Formula & Symmetry & System & Theory & Electron affinity [eV] & experimental value \\
\hline
zinc-blende AlAs & F-43m & (110) surface, 10.0 Å film & HSE06 & 4.4 & AlAs (F-43m): electron affinity 3.5 eV (approximate value) \\